Simulation summary

| crystal | space group | system | theory | remark | result |
|---|---|---|---|---|---|
| orthorhombic Tl2AlF5 | Cmcm | substitutional Cd on the Tl site, 1/8 substitution | r2SCAN | - | total magnetic moment per cell 1 μB; largest on-site spin moment 0.248 μB |
| monoclinic Zr6N5 | C2/m | - | r2SCAN+D3(BJ)-ATM | - | average DOS within approximately ±0.4 eV of the Fermi level 0.362 states/eV per atom |
| orthorhombic NbPtPd4 | Cmmm | (100)-oriented surface, 5.9 Å thick | rev-vdW-DF2 | - | vacuum work function 4.92 eV |
| triclinic ZrS2I2 | P-1 | - | r2SCAN+D3(BJ) | - | average volume per atom 31.0 Å^3/atom |
| Co8PdS8 | I4/mmm | Sn substituting for Co, 1 in 16 | PBEsol | - | substitutional energy 3.26 eV |
| rhombohedral YRhAl4Ge2 | R-3m | (11-20)-oriented surface, 8.2 Å thick | r2SCAN | - | surface energy σ 1.34 J/m2 |
| hexagonal HfMn2 | P63/mmc | (10-10)-oriented surface, 4.2 Å thick | PBEsol+DMFT | - | highest long-lived on-site d-electron moment in the paramagnetic (PM) phase 3.226 μB; largest instantaneous d-electron local moment 3.447 μB |
| orthorhombic SnPb3Se2Te2 | Fmm2 | - | PBEsol | - | average volume per atom 30.9 Å^3/atom |
| tetragonal IrRh2Zn | I4/mmm | - | r2SCAN | - | average DOS within approximately ±0.4 eV of the Fermi level 0.765 states/eV per atom |
| Ti5GeSi2 | Fmmm | neutral Ti vacancy (11-fold site), 32-atom cell, from the pure elements | PET-OMat-S (machine-learned potential) | - | defect formation enthalpy ΔH_f 2.85 eV |
| hexagonal NbB2 | - | - | vdW-DF | - | average DOS within approximately ±0.4 eV of the Fermi level 0.372 states/eV per atom |
| CrRh7 | Fm-3m | neutral Rh-on-Cr antisite, 32-atom cell | r2SCAN | doubtful | average DOS within approximately ±0.4 eV of the Fermi level 1.146 states/eV per atom; spin polarisation near the Fermi level 8.89 %; total magnetic moment per cell 3.949 μB; largest on-site spin moment 2.900 μB |
| tetragonal TiAu2 | I4/mmm | - | PBEsol | - | average DOS within approximately ±0.4 eV of the Fermi level 0.686 states/eV per atom; spin polarisation near the Fermi level 19.18 %; largest on-site spin moment 0.226 μB |
| Si2Se | - | substitutional Bi on the Se site in a sheet, 1/16 substitution | LDA | doubtful | total magnetic moment per cell 0.444 μB; largest on-site spin moment 0.221 μB |
| MoN | P3m1 | Cr substituting for Mo, 1 in 18 | r2SCAN+rVV10 | - | average DOS within approximately ±0.4 eV of the Fermi level 0.520 states/eV per atom; spin polarisation near the Fermi level 2.47 %; total magnetic moment per cell 2.719 μB; largest on-site spin moment 2.662 μB |
| CdMn2Br6 | P-31m | - | r2SCAN+rVV10 | - | magnetic moment per atom 1.11 μ_B/atom |
| trigonal Ce2O2S | P-3m1 | (11-20)-oriented surface, 5.9 Å thick | PBEsol | - | average DOS within approximately ±0.2 eV of the Fermi level 2.642 states/eV per atom; spin polarisation near the Fermi level 87.98 %; largest on-site spin moment 0.713 μB |
| cubic TaMnFeSn | F-43m | neutral Mn vacancy, 32 atoms/cell | MS1 | doubtful: the moment doesn't fit the electron count, so bands are partly filled on this k-mesh | total magnetic moment per cell 30.01 μB; largest on-site spin moment 2.925 μB |
| YPd6Ga4 | P-6m2 | - | AM05 | - | average DOS within approximately ±0.4 eV of the Fermi level 0.410 states/eV per atom |
| rhombohedral CoAlF6 | R-3 | - | PBEsol | - | magnetic moment per atom 0.50 μ_B/atom |
| chi-WCo3 | - | substitutional Li on the Co site, 1/18 substitution | r2SCAN | - | substitutional energy 1.25 eV |
| monoclinic Pt4Cu3Al | C2/m | substitutional Au on the Pt site, 1/16 substitution | r2SCAN+rVV10 | - | average DOS within approximately ±0.4 eV of the Fermi level 0.384 states/eV per atom |
| trigonal Ta4NbV3C4 | P3m1 | neutral C self-interstitial, 48-atom host supercell, chemical potentials taken from the elemental phases | PET-OMat-S (machine-learned potential) | - | defect formation enthalpy ΔH_f -0.52 eV |
| cubic LiTaCoAl | F-43m | neutral Li-on-Ta antisite, 32 atoms/cell | r2SCAN | - | total magnetic moment per cell 4 μB; largest on-site spin moment 0.468 μB |